amorphous HfO<sub>2</sub> with 6.7×10¹⁴ OH/cm², reaction Si2H6 → SiH3* + SiH3*, 1.19 nm² cell, gas at 10 Pa
functional: transition-state theory on r²SCAN+rVV10
remark: this method missed its lab check on sticking probabilities; one patch of a glass that a learned potential made; other bonds change too; with estimated vibrations
log10 of the prefactor of the reaction from the adsorbed state in s⁻¹ at 250 °C: 10.7
log10 of the forward rate constant from the adsorbed state (s⁻¹) at 250 °C: 3.8

bare tungsten(110), reaction MoCl5 → MoCl4* + Cl* at a full inhibitor layer of (dimethylamino)dimethyl(3,3,3-trifluoropropyl)silane (bound by SiMe2(C2H4CF3)(NMe2) → SiC6H13NF3* + CH3*; 1.3 per nm²), less one molecule per cell,, 1.48 nm² cell, gas at 10 Pa
functional: transition-state theory on r²SCAN+rVV10
remark: not checked against measurements; a higher saddle may lie on the way; an unconfirmed saddle; with estimated vibrations
log10 of the prefactor of the reaction from the adsorbed state in s⁻¹ at 400 °C: 13.2
log10 of the forward rate constant from the adsorbed state (s⁻¹) at 400 °C: 11.4

bare ruthenium(0001), reaction HfCp2Me2 → Hf(C5H5)Me2* + C5H5* (HfCp2Me2 = bis(cyclopentadienyl)dimethylhafnium) at a full inhibitor layer of bis(dimethylamino)dimethylsilane (bound by SiMe2(NMe2)2 → SiC6H17N2* + ½ H2; 1.9 per nm²), less one molecule per cell,, 1.57 nm² cell, gas at 10 Pa
functional: transition-state theory on r²SCAN+rVV10
remark: not checked against measurements; an unconfirmed saddle; with estimated vibrations
log10 of the prefactor of the reaction from the adsorbed state in s⁻¹ at 250 °C: 13.1
log10 of the forward rate constant from the adsorbed state (s⁻¹) at 250 °C: 3.2

bare TiN(100), reaction Mo(CO)6 → Mo(CO)5* + CO* at a full inhibitor layer of butanethiol (bound by BuSH → C4H9S* + ½ H2; 5.6 per nm²), less one molecule per cell,, 1.78 nm² cell, gas at 10 Pa
functional: transition-state theory on r²SCAN+rVV10
remark: not checked against measurements; a structure isn't fully relaxed; from a constrained structure, not a true saddle; the reference layer relaxed to a lower form; with estimated vibrations
log10 of the prefactor of the reaction from the adsorbed state in s⁻¹ at 250 °C: 10.6
log10 of the forward rate constant from the adsorbed state (s⁻¹) at 250 °C: -14.0

amorphous SiO<sub>2</sub> with 4.1×10¹⁴ OH/cm², reaction O-H* + HfCl4 → O-HfCl3* + HCl at a full inhibitor layer of phenylphosphonic acid (bound by PhPO3H2 + OH* → PC6H6O3* + H2O; 3.4 per nm²), less one molecule per cell,, 1.45 nm² cell, gas at 10 Pa
functional: transition-state theory on r²SCAN+rVV10
remark: not checked against measurements; one patch of a glass that a learned potential made; the slab has a lower form; with estimated vibrations
log10 of the prefactor of the reaction from the adsorbed state in s⁻¹ at 250 °C: 13.1
log10 of the forward rate constant from the adsorbed state (s⁻¹) at 250 °C: -1.3

bare copper(111), reaction [C4H9S]* + MoO2Cl2 → Cl* + [C4H9S]MoO2Cl at a full inhibitor layer of butanethiol (bound by BuSH → C4H9S* + ½ H2; 6.1 per nm²), less one molecule per cell,, 1.48 nm² cell, gas at 10 Pa
functional: transition-state theory on r²SCAN+rVV10
remark: not checked against measurements; from a constrained structure, not a true saddle; the top may be a constrained point on the way into the layer; with estimated vibrations
log10 of the prefactor of the reaction from the adsorbed state in s⁻¹ at 400 °C: 13.2